DFT results

2H-MoSe₂ [P6₃/mmc] was studied in PBEsol, with HSE06's band energies, where its weighted hole mobility, the mobility times the density-of-states mass to the power 3/2 equals 130 cm²/(V s) and its hole mobility in the basal plane equals 180 cm²/(V s).
triclinic ordered Mg₀.₅Cd₀.₅SiAsP [P1] (carriers: holes) was studied in PBEsol, with HSE06's band energies, where its weighted hole mobility, the mobility times the density-of-states mass to the power 3/2 equals 92 cm²/(V s), its momentum relaxation time of holes equals 75 fs, its size of the Seebeck coefficient with 10¹⁸ holes per cm³, by that model equals 360 μV/K and its holes' density-of-states mass on HSE06's bands equals 0.47 mₑ.
orthorhombic CdAs₂ [Pna2₁] (carriers: holes) was studied in PBEsol, with HSE06's band energies, where its weighted hole mobility, the mobility times the density-of-states mass to the power 3/2 equals 190 cm²/(V s), its momentum relaxation time of holes equals 21 fs, its size of the Seebeck coefficient with 10¹⁸ holes per cm³, by that model equals 540 μV/K and its holes' density-of-states mass on HSE06's bands equals 2.41 mₑ.
Within PBEsol, with HSE06's band energies, rhombohedral TlTmS₂ [R3̄m] is found to have a weighted hole mobility, the mobility times the density-of-states mass to the power 3/2 of 20 cm²/(V s) and a hole mobility in the basal plane, where the crystal is tetragonal, trigonal or hexagonal of 61 cm²/(V s).
Within PBEsol, with HSE06's band energies, 6H-SiC is found to have a weighted hole mobility, the mobility times the density-of-states mass to the power 3/2 of 370 cm²/(V s) and a hole mobility in the basal plane, where the crystal is tetragonal, trigonal or hexagonal of 140 cm²/(V s).
Within PBEsol, with HSE06's band energies, GaN is found to have a weighted hole mobility, the mobility times the density-of-states mass to the power 3/2 of 180 cm²/(V s) and a hole mobility in the basal plane, where the crystal is tetragonal, trigonal or hexagonal of 67 cm²/(V s).
CdBe5Se6 [R3] was studied in PBEsol, with HSE06's band energies, where its weighted hole mobility, the mobility times the density-of-states mass to the power 3/2 equals 66 cm²/(V s) and its hole mobility in the basal plane, where the crystal is tetragonal, trigonal or hexagonal equals 170 cm²/(V s).